With hybrid DFT (HSE06), we obtain for an N vacancy plus H close to the interface between Si$_{3}$N$_{4}$ and a polar face of Al$_{0.25}$Ga$_{0.75}$N (1.4 Å into the amorphous Si3N4 from interface 2, the N face, (000-1), of Al0.25Ga0.75N against Si3N4) (remark: one site in one model; the passivant doesn't stay bonded at the defect; its depth differs with its charge; not checked against measurements) a binding energy of H relative to an interstitial H 5.7 Å into the amorphous Si$_{3}$N$_{4}$, E$_{F}$ at the valence-band maximum of Al$_{0.25}$Ga$_{0.75}$N (positive = bound) of 1.34 eV. Calculations on an Y vacancy complexed with interstitial N ($\mathrm{V_{Y}}$–$\mathrm{N_{i}}$) in YAl$_{3}$ (P6$_{3}$/mmc) with r2SCAN + defect scattering theory (remark: not checked against measurements; only metastable, as the same atoms are lower as a pair) yield an average residual resistivity per at.% over crystal directions, dilute limit of 58.3 μΩ cm per at.%, an a-axis residual resistivity per atomic percent in the dilute limit of 77.6 μΩ cm per at.% and a specific residual resistivity along the c axis (dilute limit) of 19.8 μΩ cm per at.%. With DFT (r2SCAN), we obtain for an In atom (neighbours O at 2.10, 2.16, 2.21, 2.33 and 2.41 Å; H at 1.93 Å; nearest metal Zn at 2.85 Å; 1.93 Å from the defect) at an O vacancy holding one H (charge 0; as H on metal; the missing O was bonded to 2 In and 1 Zn; nearest metals In at 1.9 Å, Zn at 2.0 Å, In at 2.5 Å, Ga at 3.3 Å and In at 3.5 Å) in non-crystalline In–Ga–Zn oxide with [In]:[Ga]:[Zn] = 3:1:1 (remark: not checked against measurements; a learned potential made the glass; it may ionize in a larger cell; this method's Ga and In couplings were 30 to 70% too small in two measured radicals; the isotropic part lacks core polarization; this form is never the stable one in HSE06) an a$_{iso}$(¹¹⁵In) of 206 MHz, a ¹¹⁵In hyperfine interaction along the principal axis of weakest coupling of 194 MHz, a ¹¹⁵In hyperfine interaction along the principal axis of second-strongest coupling of 196 MHz and a principal ¹¹⁵In hyperfine coupling constant of greatest magnitude of 226 MHz. Calculations on a short-circuited CoAl(110)/ZrO$_{2}$(001)/CoAl(110) capacitor with a ferroelectric Pca2_1 film (8 cation planes thick, CsCl-type CoAl strained to fit the film, abrupt single-domain model, polarization counted from cubic fluorite, polarized from bottom to top, with one O moved from the film's outermost layer into the electrode at the top interface, one per 80 Å², neutral cell) with RPBE on r2SCAN+rVV10 geometries (remark: the same calculation in r2SCAN+rVV10 missed its lab check; the electrode is strained by up to 6.5%) yield an E(O moved into electrode) − E(O on its original site) of 3.04 eV. Calculations on the reaction SiH3N(CH3)2* → SiH2N(CH3)2* + H* on Si-terminated MnP-type RhSi(011) (axes b < a < c) precovered with 3.8 CH2CHCH2 per nm² (1.58 nm² cell) with rev-vdW-DF2 (remark: the layer has a lower arrangement that the search missed; the layer rearranges into a higher form than its reference, and a lower one may exist) yield a d(Si–H) at the transition state for the bond being cleaved of 1.98 Å, an imaginary frequency of the transition state (magnitude, rigid slab) of 210 cm⁻¹, a Q$_{ads}$^TS (Bader, net) of 0.07 e and a zero-point energy contribution to the forward activation barrier of -0.03 eV. With harmonic transition-state theory on RPBE//rev-vdW-DF2, we obtain for the reaction Al(CH3CH(CH2)CH3)2(Cp)* → Al(CH3CH(CH2)CH3)2* + (Cp)* on Al/Cu-terminated η2-CuAl(001) (axes b < c < a) (remark: an adsorbate's ring lies on the surface, and has nearly left its metal; the reactant is unbound in this method, so this means little) a log10(k$_{f}$/s⁻¹) at 200 °C of 13.0, a log10(k$_{f}$/s⁻¹) at 300 °C of 13.1 and a log10(k$_{f}$/s⁻¹) at 400 °C of 13.1. With DFT (r2SCAN), we obtain for an O atom (bonded to 4 Zn; 3.23 Å from the defect) at interstitial H (charge +1; as a hydroxyl; nearest metals Zn at 2.4 Å, Zn at 2.4 Å, Zn at 2.5 Å, Zn at 2.5 Å and In at 3.0 Å) in a-In-Zn-O (cation ratio In:Zn = 1:3) (remark: not checked against measurements; a learned potential made the glass; includes a lasting rearrangement of the glass; without the cell's charged background, about 0.2 eV higher per unit of positive charge; with the core hole its sign may differ) an initial-state O 1s binding energy relative to the average for oxygen in the defect-free film of -0.31 eV and a ΔE$_{B}$(O 1s, initial state) with respect to the same site in the defect-free cell of 0.07 eV. Calculations on gaseous SiF4(NH3) (name: amminetetrafluorosilicon) with binary-encounter-Bethe (BEB) theory on G0W0 levels//ωB97X-D3(BJ) (remark: not checked against measurements) yield a total electron-impact ionization cross section Q$_{ion}$(15 eV) of 0.0945 Å², a total electron-impact ionization cross section Q$_{ion}$(20 eV) of 1.34 Å², a total electron-impact ionization cross section Q$_{ion}$(30 eV) of 4.45 Å², a total electron-impact ionization cross section Q$_{ion}$(50 eV) of 7.83 Å², a total electron-impact ionization cross section Q$_{ion}$(70 eV) of 9.22 Å² and a total electron-impact ionization cross section Q$_{ion}$(100 eV) of 9.80 Å². With harmonic transition-state theory on optB88-vdW//rev-vdW-DF2, we obtain for the reaction Ni(iPr-dad)2* → Ni(CH3CH(CH3)NCHCHNC(CH3)CH3)(iPr-dad)* + H* on Al/Ni-terminated NiAl(110) precovered with 0.6 iPr-dad per nm² (1.64 nm² cell, iPr-dad: 1,4-diisopropyl-1,4-diazabutadiene) (remark: the same calculation in rev-vdW-DF2 missed its lab check on clean surfaces' barriers; any barrier to entering the layer is left out; may be too fast, as any rise to the separated fragments isn't counted) a log10 of the reactive uptake coefficient at 300 °C, excluding site blocking by the layer of -0.1. With G0W0@ωB97X-D3(BJ)//ωB97X-D3(BJ), we obtain for gaseous AuCl(C2H4) (name: chloro(ethylene)gold) (remark: not checked against measurements) an ionization energy of occupied level 1, counted from the highest, degenerate levels grouped of 9.8 eV, an ionization energy of occupied level 2, counted from the highest, degenerate levels grouped of 10.0 eV, an ionization energy of occupied level 3, counted from the highest, degenerate levels grouped of 10.4 eV, an ionization energy of occupied level 4, counted from the highest, degenerate levels grouped of 11.4 eV, an ionization energy of occupied level 5, counted from the highest, degenerate levels grouped of 11.6 eV and an ionization energy of occupied level 6, counted from the highest, degenerate levels grouped of 11.9 eV. Calculations on an In atom (bonded to 6 O at 2.04 to 2.25 Å) in a-In-Ga-O (cation ratio In:Ga = 2:1) (defect-free, quenched sample 5) with DFT (r2SCAN) (remark: such values missed their lab check, which had only other elements; a learned potential made the glass) yield a ¹¹⁵In quadrupolar coupling constant C_Q of 200 MHz and a quadrupolar asymmetry parameter η$_{Q}$ of 0.88. With r2SCAN on HSE06 geometries, we obtain for a Pd-for-Zn substitution (PdZn) in ZnO (charge 0, spin 1, about Cs symmetry, nucleus: Zn with 4 O at 1.96 to 1.99 Å, 3.12 Å from the atom with the most spin, mean of 2 alike) a C$_{Q}$(⁶⁷Zn) of -4.24 MHz and an atomic spin population (Voronoi partitioning) of 0.004 electrons. Calculations on an O atom (neighbours Ga at 1.84 Å (which has 4 O), Zn at 1.99 Å (3 O), Ga at 2.17 Å (5 O), Zn at 2.24 Å (3 O); 2.89 Å from the defect) at an O vacancy holding one H (charge -1; as H on metal; the missing O was bonded to 1 Ga and 2 Zn; nearest metals Ga at 1.7 Å, Zn at 2.0 Å, Zn at 2.3 Å, Zn at 2.8 Å and Ga at 3.6 Å) in amorphous Ga-Zn oxide (Ga:Zn = 1:1) with DFT (r2SCAN) (remark: such values missed their lab check; a learned potential made the glass; it may ionize in a larger cell; metals trap two of the electrons; the sign means little, as η is near 1) yield an oxygen-17 quadrupolar coupling C_Q of -1.95 MHz and a quadrupolar asymmetry parameter η$_{Q}$ of 0.93. With HSE06 on r2SCAN+rVV10 geometries, we obtain for Zn and Ti co-doped wurtzite AlN (8.33% and 8.33% of cation sites, respectively) ((0001) film at -3% biaxial strain, one quasi-random Al40Zn4Ti4N48 cell, uniform polarization reversal through the layered hexagonal structure) a calculated E$_{gap}$ (at the transition state) of 2.51 eV. With r2SCAN on r2SCAN+rVV10 geometries, we obtain for an O atom (in Cl3MoO; bonded to Mo) of the adsorbed product of the step MoOCl4 → MoOCl3* + Cl* on bare Pt(111) surface (coverage 0.94 per nm²) (remark: the program warned about the relaxation's electronic state; the product may have lower forms) a ground-state Bader charge of O of -0.72 e, a Bader charge of O with the core hole (hole charge included) of -0.54 e and a Bader electrons gained by the adsorbate upon core-hole creation (overestimates the charge transfer) of 0.86. With DFT (r2SCAN), we obtain for interstitial H complexed with a Mg-for-Hf substitution ($\mathrm{H_{i}}$–$\mathrm{Mg_{Hf}}$) in ZrHfO$_{4}$ (Pc) (net spin 1 μB at charge -2 and 0 μB at charge -3) (remark: one charge is never the lowest (negative U); the pair isn't bound at some charges; this method missed its lab check) a (3−/2−) defect level above the top of the valence band of 2.50 eV and a (3−/2−) defect level below the bottom of the conduction band of 1.96 eV. With DFT (r2SCAN), we obtain for a free-standing (112) slab, 0.23 nm thick, of HfAl$_{3}$ (I4/mmm) (D022 structure, 1 atomic layer) (remark: not checked against measurements; the relaxation wasn't fully converged; magnetic here, unlike the bulk, perhaps spuriously) an excess energy with respect to bulk at 0 K of 1.546 eV per atom and an excess energy per unit nominal surface area at 0 K of 1.71 J/m^2. Calculations on SiGe cluster model Si(GeH$_{3}$)(SiH$_{3}$)$_{2}$-H undergoing Si-H oxidation by H$_{2}$O$_{2}$ in water (3 further explicit waters, etchant at 1 mol/L, an alternative to the lowest path found, one-step oxidation) with ωB97M-V/C-PCM//B3LYP-D4 (remark: this method missed its lab check; probably too high, as this functional overestimates saddles with a long O-O bond) yield a Δ‡G at 25 °C (greatest increase from the reactants or any preceding local minimum) of 189.0 kJ mol⁻¹. With LAK with a full core hole on r2SCAN geometries, we obtain for an O atom (of a hydroxyl; neighbours Zn at 1.96 Å (which has 5 O), Zn at 2.02 Å (4 O), Zn at 2.03 Å (4 O); H at 0.968 Å; 0.97 Å from the defect) at interstitial H (charge +1; as a hydroxyl; nearest metals Zn at 2.5 Å, Zn at 2.6 Å, Zn at 2.6 Å, Zn at 2.7 Å and Zn at 2.9 Å) in a-In-Zn-O (cation ratio In:Zn = 1:2) (remark: such values missed their lab check; a learned potential made the glass) an E$_{onset}$(with defect) − E$_{onset}$(without defect) for the same atom's O K-edge absorption of 1.55 eV and a centre-of-gravity shift of the O K-edge absorption spectrum with respect to the same atom in the defect-free cell of 0.74 eV. With r2SCAN molecular dynamics, we obtain for one impact of a neutral 12 eV H atom on bare Si(100)-p(2×2) surface with asymmetric dimers (incident along the normal, on a line that passes 1.79 Å from Si at the top and 0.84 Å from Si 1.4 Å below the top, slab at 0 K, at the moment of the greatest force on the projectile) (remark: the slab is thin for this impact; one trajectory, not a mean) a depth of the projectile relative to the highest host atom (positive below, negative above) of 0.97 Å. With DFT (r2SCAN), we obtain for an extra Li atom in amorphous Ir45Ta55 (relaxed from the largest voids, mean over sites) (remark: a learned potential made the glass) a Bader charge of Li at the saddle point of the lowest-barrier hop of 0.81 e, an atoms-in-molecules (AIM) volume of Li at the saddle of the easiest diffusion jump of 2.7 Å3, an on-site magnetic moment of lithium at the saddle point of the lowest-activation-energy hop of 0 μ_B and a nearest-neighbour distance of Li at the saddle point of the lowest-barrier hop of 2.27 Å. With hybrid DFT (HSE06), we obtain for Cr on Si's site in Si2N2O (Cmc21) (charge 0, spin 1, about C1 symmetry, nucleus: N with 2 Si at 1.71 to 1.72 Å and 1 Cr at 1.82 Å, 1.82 Å from the atom with the most spin) a PAW-sphere p spin population of the atom of -0.018 electrons. Calculations on an O atom (neighbours Ga at 1.89 Å (which has 4 O), Zn at 1.91 Å (3 O), Ga at 2.03 Å (3 O); 2.69 Å from the defect) at an O vacancy (charge 0; the missing O was bonded to 2 Ga and 1 Zn; nearest metals Ga at 1.5 Å, Ga at 1.7 Å, Zn at 2.6 Å, Zn at 3.2 Å and Ga at 3.6 Å) in amorphous Ga-Zn oxide (Ga:Zn = 2:1) with r2SCAN with a full core hole (remark: such values missed their lab check; a learned potential made the glass) yield an E$_{onset}$(with defect) − E$_{onset}$(without defect) for the same atom's O K-edge absorption of -0.30 eV and a centre-of-gravity shift of the O K-edge absorption spectrum with respect to the same atom in the defect-free cell of -0.06 eV. Calculations on one impact of a neutral 25 eV Ar atom on α-cristobalite SiO2(101) with 4.9 Cl per nm² (incident along the normal, aimed at a point 0.1 Å from the highest Si atom, on a line that passes 0.79 Å from Cl 1.9 Å above the top and 0.10 Å from Si at the top, slab at 0 K, at the moment of the greatest force on the projectile) with RPBE on r2SCAN geometries (remark: not checked against measurements; one trajectory, not a mean) yield a potential energy with respect to the substrate at rest and the projectile at infinite separation of 10.78 eV. Calculations on diffusion of the interstitial O along the Σ3 (112)[1-10] symmetric tilt grain boundary in fluorite CoSi2 with RPBE (remark: not checked against measurements) yield an activation energy for migration along [1$\bar{1}$0] of 0.68 eV, an activation energy for migration along [11$\bar{1}$] of 1.88 eV, a lowest-direction migration energy relative to bulk of -0.20 eV and a migration barrier in the easiest direction minus the bulk's, plus the segregation energy of -1.50 eV. With RPBE//rev-vdW-DF2, we obtain for the reaction 2 Ni(iPr-amd)2(g) + SiCl4(g) + 8 H2(g) → Ni2Si(s) + 4 CH3CH(CH3)NCHCH3(g) + 4 CH3CHCH2(g) + 4 HCl(g) + 4 NH3(g) (iPr-amd: N,N'-diisopropylacetamidinate) (remark: this method missed its lab check, putting depositions too far uphill) a reaction energy (electronic) of -2.78 eV, a reaction free energy at 200 °C with each gas at 1 bar of -7.77 eV, a reaction free energy at 300 °C with each gas at 1 bar of -8.90 eV and a reaction free energy at 400 °C with each gas at 1 bar of -10.00 eV. With r2SCAN+rVV10, we obtain for a surface Mo atom (bonded to 10 Mo, and to N of the adsorbate; 0.1 Å above the adsorbate-free surface's top heavy atom) beside intact adsorbed MeNH2 on bare Mo(110) surface (coverage 0.89 per nm²) a shortest Mo–Mo bond of 2.73 Å, a length of the longest molybdenum–molybdenum bond of 3.17 Å and a molybdenum–nitrogen bond distance to the adsorbate of 2.29 Å. With DFT (r2SCAN), we obtain for Al_Zr point defect close to the interface of amorphous ZrO$_{2}$ on amorphous Al$_{2}$O$_{3}$ (4.7 Å into the amorphous ZrO2 from interface 1, at a site bonded to 6 O, Fermi level at the VBM of amorphous ZrO2, against fcc Al and hcp Zr) (remark: one site in one model; not checked against measurements) a formation energy of the -1 charge state of 4.63 eV. Calculations on the reactant complex of the gas-phase ligand exchange PtH(CH3)2Cp + AlH3 → PtH2(CH3)Cp + AlH2(CH3) (singlet) with ωB97X-D3(BJ) yield a d(Al–C) for the bond formed by the reaction of 3.09 Å and a Mayer bond index of the Al-C bond that the reaction creates of 0.04. Calculations on a free-standing (110) slab, 1.14 nm thick, of Cu (Fm$\bar{3}$m) (9 atomic layers, with 5.5 Cl atoms/nm² adsorbed in an ordered layer on the top face) with PBEsol on rescaled r2SCAN geometries (remark: not checked against measurements) yield an adsorption energy per Cl atom relative to ½ Cl$_{2}$ (negative = bound, no ZPE) of -2.17 eV. Calculations on an N vacancy near the interface of Al2O3 on Al0.25Ga0.75N(0001) (0.9 Å into the Al0.25Ga0.75N from interface 2, the N face, (000-1), of Al0.25Ga0.75N against Al2O3, at a site bonded to 1 Al + 3 Ga) with TASK (remark: one site in one model; the defect moves or rebonds away from this site; includes a wider rearrangement of the stack; not converged with the cell's size; the same calculation in HSE06 missed its lab check) yield a U_eff = E(q+1) + E(q−1) − 2E(q) at q = +2 of -0.08 eV. With DFT (r2SCAN), we obtain for Sb at the coincidence boundary between Cu (111) and Ru (0001) (one solute atom per 0.72 nm², matched at 13:12 surface cells, rotated by 16.1°, Ru strained by -2.7% and -2.7%) (remark: not checked against measurements; an idealized interface, with no sites tried inside the Ru; the conductor would break within itself first) a free-surface segregation energy E$_{seg}$ (substitutional site in bulk Cu → Ru fracture surface, negative if bound) of -2.41 eV.